formula; system; theory; remark; result
the aqueous cleavage of the Ge-Si bond of GeH2(SiH3)-SiH3 (a cluster model of SiGe) by OH⁻; 4 further explicit waters, etchant at 1 mol/L, direct path with no adduct; LC-ωPBE-D3(BJ)/SMD//B3LYP-D4; this method missed its lab check; "ΔG(separated reactants → reactant complex) at 25 °C 30.1 kJ/mol; G_rel of the intermediate after bond scission and attachment of a new group to the center (25 °C, reference: separated reactants) 120.2 kJ/mol; G(TS2) − G(separated reactants) for H transfer at 25 °C 129.9 kJ/mol; free energy of the product complex with respect to the isolated reactants at 25 °C 30.0 kJ/mol"
OH⁻-induced Si–H bond rupture in Si(SiH₃)₃-H (a molecular model of silicon) in aqueous media; microsolvated by 2 extra waters, 1 mol/L etchant, associative route; ωB97M-V/C-PCM//B3LYP-D4; this method missed its lab check; "ΔG(separated reactants → reactant complex) at 25 °C 37.3 kJ/mol; ΔG of TS1 for Si-O bond formation at 25 °C with respect to the separate reactants 29.7 kJ/mol; G(first intermediate, adduct) − G(separated reactants) at 25 °C 8.1 kJ/mol; Gibbs free energy of TS2 (Si–H bond cleavage) relative to the separated reactants at 25 °C 56.6 kJ/mol; G(INT2) − G(separated reactants) at 25 °C (bond broken, new group on the center) 45.8 kJ/mol; free energy of the product complex with respect to the isolated reactants at 25 °C -56.9 kJ/mol"
etch reaction of GeH(OH)₂-GeH₃ with N(CH₃)₄⁺/OH⁻ (germanium cluster model, Ge-Ge bond breaking, aqueous); extra explicit H2O: 3, etchant: 1 mol/L, preassociated, mechanism: associative; r²SCAN-D4/SMD//B3LYP-D4; this method missed its lab check; "ΔG(separated reactants → reactant complex) at 25 °C -1.1 kJ/mol; relative Gibbs free energy of TS1 (Ge-O bond forming and 2 H transfers, 25 °C, separated reactants set to zero) 27.9 kJ/mol; G(first intermediate, adduct) − G(separated reactants) at 25 °C 15.1 kJ/mol; ΔG(TS2, Ge–Ge cleavage) vs. separated reactants at 25 °C 55.8 kJ/mol; G(INT2) − G(separated reactants) at 25 °C (bond broken, new group on the center) 40.8 kJ/mol; Gibbs energy ΔG of transition state 3 (hydrogen transfer step) with respect to infinitely separated reactants at 25 °C 50.9 kJ/mol"
oxidative attack of ClO⁻ on the Si–Si bond of the Si(SiH₃)(OH)₂–SiH₃ cluster model of Si in water; +3 explicit H2O, 1 M etchant, 1-step oxidation; r²SCAN-D4/SMD//B3LYP-D4; this method missed its lab check; "ΔG(separated reactants → reactant complex) at 25 °C 0.8 kJ/mol; Gibbs energy of the transition state relative to the separated reactants (2 Si-O bonds form, Si-Si breaks and O-Cl breaks, 25 °C) 39.7 kJ/mol; free energy of the product complex with respect to the isolated reactants at 25 °C -510.5 kJ/mol"
the aqueous cleavage of the Hf-N bond of Hf(OH)3-NH2 (a cluster model of the oxidised surface of a nitride of Hf) by HCl; 3 further explicit waters, etchant at 1 mol/L, its parts already together, a path on which the metal first binds the new group; r²SCAN-D4/SMD//B3LYP-D4; "this method missed its lab check; includes the metal's uptake of water; the metal may hold too few waters"; "ΔG(separated reactants → reactant complex) at 25 °C -153.7 kJ/mol; ΔG of TS1 for Hf-Cl bond formation at 25 °C with respect to the separate reactants -112.5 kJ/mol; ΔG of the intermediate vs. separated reactants (bond intact, new ligand other than H2O on the metal, 25 °C) -149.6 kJ/mol; relative Gibbs energy of TS2 (Hf-N cleavage and H transfer, 25 °C, separated reactants = 0) -93.6 kJ/mol; free energy of the product complex with respect to the isolated reactants at 25 °C -151.0 kJ/mol"
the aqueous cleavage of the Si-H bond of SiH2(GeH3)-H (a cluster model of SiGe) by NH2O⁻; 3 further explicit waters, etchant at 1 mol/L, associative path; PBE0-D3(BJ)/SMD//B3LYP-D4; this method missed its lab check; "ΔG(separated reactants → reactant complex) at 25 °C 29.4 kJ/mol; free energy of the adduct intermediate relative to the isolated reactants at 25 °C 7.1 kJ/mol; Gibbs free energy ΔG at 25 °C of the second transition state, in which the Si–H bond breaks and hydrogen is transferred, referenced to infinitely separated reactants 69.0 kJ/mol; free energy of the product complex with respect to the isolated reactants at 25 °C -41.8 kJ/mol"
cleavage of the Sc–N bond by HF in water for the ScF₂(H₂O)-NHSc(OH)₂(H₂O) cluster model of ScN; microsolvated by 3 extra waters, 1 mol/L etchant, metal binds the entering ligand first; LC-ωPBE-D3(BJ)/SMD//B3LYP-D4; "this method missed its lab check; includes the metal's uptake of water; the metal may hold too few waters; forms with a further bridge, which can be much lower, were left out"; "ΔG(separated reactants → reactant complex) at 25 °C -89.7 kJ/mol; ΔG of TS1 for Sc-F bond formation at 25 °C with respect to the separate reactants -70.1 kJ/mol; ΔG of the intermediate vs. separated reactants (bond intact, new ligand other than H2O on the metal, 25 °C) -122.0 kJ/mol; relative Gibbs energy of TS2 (Sc-N cleavage and H transfer, 25 °C, separated reactants = 0) -72.0 kJ/mol; free energy of the product complex with respect to the isolated reactants at 25 °C -180.1 kJ/mol"
cleavage of the Zn–Se bond by HCl in water for the Zn(OH)(H₂O)₂-SeH cluster model of ZnSe; via initial addition of the incoming ligand to the metal, 1 M etchant as a preformed complex, 3 added explicit waters; r²SCAN-D4/SMD//B3LYP-D4; "this method missed its lab check; includes the metal's uptake of water; the metal may hold too few waters"; "ΔG(separated reactants → reactant complex) at 25 °C -61.1 kJ/mol; ΔG of TS1 for Zn-Cl bond formation at 25 °C with respect to the separate reactants -42.4 kJ/mol; ΔG of the intermediate vs. separated reactants (bond intact, new ligand other than H2O on the metal, 25 °C) -76.7 kJ/mol; Gibbs free energy of TS2 (Zn–Se bond cleavage) relative to the separated reactants at 25 °C -21.0 kJ/mol; free energy of the product complex with respect to the isolated reactants at 25 °C -33.9 kJ/mol"
GeH₂(SiH₃)-SiH₃ + H₂O₂ reaction in water (Ge–Si bond oxidation, cluster model of SiGe); multistep oxidation, 1 extra explicit water, 1 M etchant; PBE0-D3(BJ)/SMD//B3LYP-D4; this method missed its lab check; "ΔG(separated reactants → reactant complex) at 25 °C 24.3 kJ/mol; ΔG of TS1 for Si-O bond formation at 25 °C with respect to the separate reactants 141.3 kJ/mol; free energy ΔG_int at 25 °C of the reaction intermediate prior to bond scission relative to the free reactants 135.3 kJ/mol; Gibbs energy of the second transition state relative to the separated reactants (Ge-O forms, Ge-Si breaks and O-O breaks, 25 °C) 133.0 kJ/mol; free energy of the product complex with respect to the isolated reactants at 25 °C -380.7 kJ/mol"
aqueous cleavage of the Si-O bond of SiF-O at a corner of the prism Si6O9, on the edge between its two triangles, whose other corners bear H (a cluster model of SiO2) by water (helped by H3PO4); microsolvated by 3 extra waters, 1 mol/L etchant, associative route; LC-ωPBE-D3(BJ)/SMD//B3LYP-D4; this method missed its lab check; "ΔG(separated reactants → reactant complex) at 25 °C 27.3 kJ/mol; ΔG of TS1 for Si-O bond formation at 25 °C with respect to the separate reactants 52.9 kJ/mol; G(first intermediate, adduct) − G(separated reactants) at 25 °C 43.3 kJ/mol; G(TS2) − G(separated reactants) for H transfer at 25 °C 50.3 kJ/mol; relative Gibbs energy of the adduct INT2 (25 °C, separated reactants as zero) 40.3 kJ/mol; free-energy change from the separated reactants to the third transition state at 25 °C (breaking of the Si-O bond and transfer of 2 H) 62.6 kJ/mol"
cleavage of the Si–Ge bond by HF in water for the SiF₃-Ge(SiH₃)₃ cluster model of SiGe; microsolvated by 3 extra waters, 1 mol/L etchant, associative route; r²SCAN-D4/SMD//B3LYP-D4; this method missed its lab check; "ΔG(separated reactants → reactant complex) at 25 °C 27.4 kJ/mol; G(first intermediate, adduct) − G(separated reactants) at 25 °C -0.8 kJ/mol; Gibbs free energy of TS2 (Si–Ge bond cleavage) relative to the separated reactants at 25 °C 54.4 kJ/mol; G(INT2) − G(separated reactants) at 25 °C (bond broken, new group on the center) 45.0 kJ/mol; free energy of the product complex with respect to the isolated reactants at 25 °C -70.1 kJ/mol"
cluster-model (Si10, H-capped, (100)-like) edge Si(OH)₂-Si bond under oxidation by H₂O₂ with HCl in aqueous solution; multi-step oxidation pathway, 3 extra explicit waters, 1 mol L⁻¹ pre-associated etchant; ωB97M-V/SMD//B3LYP-D4; this method missed its lab check; "ΔG(separated reactants → reactant complex) at 25 °C 10.2 kJ/mol; free energy of TS1 (Si–O formation with H transfer) relative to the isolated reactants at 25 °C 57.1 kJ/mol; G(first intermediate, adduct) − G(separated reactants) at 25 °C 45.4 kJ/mol; relative Gibbs energy of the adduct INT2 (25 °C, separated reactants as zero) 56.7 kJ/mol; Gibbs energy of the third transition state relative to the separated reactants (Si-O forming, Si-Si breaking, O-O breaking and H transfer, 25 °C) 98.9 kJ/mol; free energy of the product complex with respect to the isolated reactants at 25 °C -511.3 kJ/mol"
the aqueous cleavage of the Ge-Si bond of GeH3-SiH3 (a cluster model of SiGe) by HF2⁻ with NH4⁺; 3 further explicit waters, etchant at 1 mol/L, its parts already together, direct path with no adduct; r²SCAN-D4/SMD//B3LYP-D4; this method missed its lab check; "ΔG(separated reactants → reactant complex) at 25 °C 31.7 kJ/mol; Gibbs free energy of the transition state (Ge–F formation, Ge–Si cleavage and H transfer) relative to the separated reactants at 25 °C 158.0 kJ/mol; free energy of the product complex with respect to the isolated reactants at 25 °C 22.3 kJ/mol"
the aqueous cleavage of the Si-Si bond of SiH3-SiH3 (a cluster model of silicon) by NH2O⁻; 3 further explicit waters, etchant at 1 mol/L, associative path; ωB97M-V/SMD//B3LYP-D4; this method missed its lab check; "ΔG(separated reactants → reactant complex) at 25 °C 19.5 kJ/mol; G(first intermediate, adduct) − G(separated reactants) at 25 °C 7.6 kJ/mol; G(INT2) − G(separated reactants) at 25 °C (bond broken, new group on the center) 34.7 kJ/mol; Gibbs energy ΔG of transition state 3 (hydrogen transfer step) with respect to infinitely separated reactants at 25 °C 38.7 kJ/mol; free energy of the product complex with respect to the isolated reactants at 25 °C -82.6 kJ/mol"
H₃PO₄-aided Si-O hydrolysis step in aqueous etching of Zr silicate (cluster model SiF₃-OZr(OH)₃); microsolvated by 3 extra waters, 1 mol/L etchant, associative route; PBE0-D3(BJ)/SMD//B3LYP-D4; "this method missed its lab check; includes the metal's uptake of water; the metal may hold too few waters; forms with a further bridge, which can be much lower, were left out"; "ΔG(separated reactants → reactant complex) at 25 °C -36.0 kJ/mol; relative Gibbs free energy of TS1 (Si-O bond forming and 2 H transfers, 25 °C, separated reactants set to zero) -9.1 kJ/mol; G(first intermediate, adduct) − G(separated reactants) at 25 °C -33.4 kJ/mol; G(TS2) − G(separated reactants) for H transfer at 25 °C -18.1 kJ/mol; relative Gibbs energy of the adduct INT2 (25 °C, separated reactants as zero) -19.6 kJ/mol; Gibbs free energy of TS3 (Si-O bond cleavage) relative to the separated reactants at 25 °C 4.8 kJ/mol"
the aqueous cleavage of the Si-N bond of Si(OH)3-NHSiH3 (a cluster model of silicon nitride) by F⁻; 6 further explicit waters, etchant at 1 mol/L, associative path; PBE0-D3(BJ)/SMD//B3LYP-D4; this method missed its lab check; "ΔG(separated reactants → reactant complex) at 25 °C -0.1 kJ/mol; ΔG of TS1 for Si-F bond formation at 25 °C with respect to the separate reactants 35.9 kJ/mol; G(first intermediate, adduct) − G(separated reactants) at 25 °C 24.0 kJ/mol; G(TS2) − G(separated reactants) for H transfer at 25 °C 43.3 kJ/mol; relative Gibbs energy of the adduct INT2 (25 °C, separated reactants as zero) 40.5 kJ/mol; G_rel of the 3rd intermediate (adduct, T = 25 °C, zero at isolated reactants) 29.2 kJ/mol"